- FrMgInF6 (Imma): r2SCAN meta-GGA energy separation ΔE to the next valence band 0.00 eV
- Ba<sub>2</sub>PaOsO<sub>8</sub> (No. 2): r2SCAN meta-GGA conduction-band density-of-states effective mass 4.9 m_0, effective density of states in the conduction band at 300 K 2.7e+20 cm⁻³, ΔE to next CB (same spin) 0.14 eV, hole effective mass m<sub>p</sub>* 2.4 m_0, valence band DOS mass 5.7 m_0, effective valence band density of states (300 K) 3.4e+20 cm⁻³
- V<sub>12</sub>AlSn<sub>3</sub> (No. 47): r2SCAN meta-GGA V 3d contribution to N(E<sub>F</sub>) in states per eV per V atom 0.72, Al 3p contribution to N(E<sub>F</sub>) in states per eV per Al atom 0.24, Sn 5s contribution to N(E<sub>F</sub>) in states per eV per Sn atom 0.015, Sn 5p contribution to N(E<sub>F</sub>) in states per eV per Sn atom 0.14
- bismuth magnesium titanate (Bi<sub>2</sub>MgTiO<sub>6</sub>) (No. 1): r2SCAN shifted to the HSE06 gap refractive index n at 61° from [100] (λ = 589 nm) 2.22, RI at 589 nm (vibration direction 22° from b) 2.31, refractive index n at 29° from [100] (λ = 589 nm) 2.33
- CoNi<sub>3</sub>Zn (No. 11): r2SCAN meta-GGA electric field gradient V<sub>zz</sub> at Co 0.75 ×10²¹ V/m², η<sub>Q</sub>(Co) 0.84, Co quadrupolar coupling constant C<sub>Q</sub> (absolute value) 7.63 MHz, highest Co NQR frequency 1.51 MHz, electric field gradient V<sub>zz</sub> at Zn -0.15 ×10²¹ V/m², η<sub>Q</sub>(Zn) 0.63
- Ca<sub>3</sub>Pt<sub>8</sub>As (No. 160): r2SCAN meta-GGA Pt 5d PDOS per atom integrated over occupied states 9.1, occupied Pt 5d band center relative to the Fermi level -3.26 eV, As 4s PDOS per atom integrated over occupied states 1.8, occupied As 4s band center relative to the Fermi level -11.17 eV, As 4p PDOS per atom integrated over occupied states 3.5, occupied As 4p band center relative to the Fermi level -4.04 eV
- SrCaPd (No. 62): r2SCAN meta-GGA small-sphere absorption in water over the 400–700 nm range 36 μm²/μm³, small-sphere absorption in water over the 700–1350 nm range 6.7 μm²/μm³
- SrBePF (No. 129): r2SCAN meta-GGA energy separation ΔE to the next valence band 0.00 eV
- SrCa2Pd (Cmcm): r2SCAN meta-GGA electric field gradient V<sub>zz</sub> at Sr 3.94 ×10²¹ V/m², η<sub>Q</sub>(Sr) 0.29, Sr quadrupolar coupling constant C<sub>Q</sub> (absolute value) 29.1 MHz, highest Sr NQR frequency 4.81 MHz, electric field gradient V<sub>zz</sub> at Ca 1.07 ×10²¹ V/m², η<sub>Q</sub>(Ca) 0.25
- Y<sub>2</sub>SiS<sub>5</sub> (No. 14): r2SCAN meta-GGA enthalpy of formation -1.76 eV atom⁻¹
- CuMg<sub>5</sub>O<sub>6</sub> (No. 12): r2SCAN meta-GGA C11 302 GPa, C12 90.0 GPa, C13 76.2 GPa, C22 375 GPa, C23 77.2 GPa, C33 353 GPa
- Pb<sub>2</sub>PdO<sub>6</sub> (No. 58): HSE06 hybrid DFT computed direct gap E<sub>g</sub>^dir 1.96 eV, computed band gap in the presence of spin-orbit coupling 1.67 eV, computed minimum direct band gap with spin-orbit coupling 1.98 eV
- Zn<sub>2</sub>MnBr<sub>6</sub> (No. 72): r2SCAN+U+rVV10 d<sub>NN</sub>(Zn–Br) 2.41 Å, d<sub>NN</sub>(Mn–Br) 2.53 Å
- C<sub>13</sub>H<sub>8</sub>Br<sub>3</sub>CuN<sub>2</sub>O (No. 7): r2SCAN+rVV10 effective electron mass at 4° to the a direction 2.2 m_0, electron m* at 4° relative to the a–b plane normal 6.0 m_0
- FeNbTe<sub>5</sub> (No. 11): r2SCAN+rVV10 abs(m<sub>spin</sub>) on Fe (SOC) 3.15 Bohr magnetons
- RbTlS<sub>4</sub> (No. 1): r2SCAN+rVV10 electron effective mass at 27° from [110] 0.63 m_0, electron effective mass at 20° from [101] 0.77 m_0, electron effective mass at 3° from [1−1−1] 1.5 m_0
- LaMnC (No. 129): r2SCAN+rVV10 magnetic moment at the La site -0.05 Bohr magnetons, magnetic moment at the Mn site 1.78 Bohr magnetons, magnetic moment at the C site -0.15 Bohr magnetons
- Y<sub>4</sub>PdZn<sub>3</sub> (No. 123): r2SCAN meta-GGA enthalpy of formation -0.52 eV atom⁻¹
- Mg<sub>8</sub>Ag<sub>2</sub>Au (No. 12): r2SCAN meta-GGA C11 78.5 GPa, C12 22.9 GPa, C13 33.8 GPa, C22 104 GPa, C23 43.5 GPa, C33 94.6 GPa
- C<sub>4</sub>H<sub>14</sub>Br<sub>4</sub>N<sub>2</sub>Pd (No. 14): r2SCAN+rVV10 shifted to the HSE06 gap RI at 589 nm (almost normal to the bc plane) 2.00, refractive index along the b axis at 589 nm 2.93, n(589 nm) at 3° from c 2.98
- Pb<sub>2</sub>ZnNpO<sub>8</sub> (No. 65): r2SCAN meta-GGA average electron effective mass 1.70 m_0
- Sc<sub>8</sub>As<sub>3</sub>Se<sub>4</sub>S (No. 166): r2SCAN meta-GGA CIELAB lightness L* 55, a* coordinate in CIELAB color space -2, CIELAB b* (+ yellow, − blue) -8, chroma (C*<sub>ab</sub>) 8
- BaPdIn3 (Cmcm): r2SCAN meta-GGA Ba 5p PDOS per atom integrated over occupied states 5.9, occupied Ba 5p band center relative to the Fermi level -13.63 eV, Pd 4d PDOS per atom integrated over occupied states 9.4, occupied Pd 4d band center relative to the Fermi level -2.85 eV, In 5s PDOS per atom integrated over occupied states 1.2, occupied In 5s band center relative to the Fermi level -5.27 eV
- SnBaRb2Se4 (I-42m, #121), recoil-free γ-ray resonance absorption by tin-119: r2SCAN+rVV10 isomer shift (IS) at the Sn site relative to CaSnO<sub>3</sub> or SnO<sub>2</sub> 1.51 mm/s, ΔE<sub>Q</sub>(Sn) 0.05 mm/s, electric field gradient V<sub>zz</sub> at Sn -0.55 ×10²¹ V/m², η<sub>Q</sub>(Sn) 0.00
- NaLiHfO<sub>3</sub> (No. 15): HSE06 hybrid DFT computed band gap E<sub>g</sub> 6.16 eV
- MgCo4(P2O7)4 (P1): HSE06 hybrid DFT computed band gap E<sub>g</sub> 0.96 eV
- Na4Np3ZrS8 (R-3m): r2SCAN meta-GGA d<sub>NN</sub>(Zr–S) 2.66 Å, d<sub>NN</sub>(Np–S) 2.79 Å, d<sub>NN</sub>(Na–S) 2.88 Å
- Pd<sub>3</sub>PtAu<sub>2</sub> (No. 123): r2SCAN meta-GGA total magnetic moment per atom 0.18 Bohr magnetons per atom
- Hf8Ni3Ag (P4/mmm): r2SCAN meta-GGA number of interstitial electrons per formula unit 0.43
- PrZn<sub>3</sub>As<sub>3</sub> (No. 194): r2SCAN meta-GGA enthalpy of formation -0.68 eV atom⁻¹
- bavsiite (BaVSi<sub>2</sub>O<sub>7</sub>): r2SCAN+U Curie–Weiss temperature -5.9 K; vs experiment: Curie-Weiss temperature = -9.2 K (tetragonal, high-temperature fit with temperature-independent term, measured at 0.1 T, magnetic susceptibility)
- CuSbSe (No. 198): r2SCAN meta-GGA electric field gradient V<sub>zz</sub> at Cu -0.31 ×10²¹ V/m², η<sub>Q</sub>(Cu) 0.00, Cu quadrupolar coupling constant C<sub>Q</sub> (absolute value) 1.64 MHz, highest Cu NQR frequency 0.822 MHz, electric field gradient V<sub>zz</sub> at Sb 23.7 ×10²¹ V/m², η<sub>Q</sub>(Sb) 0.00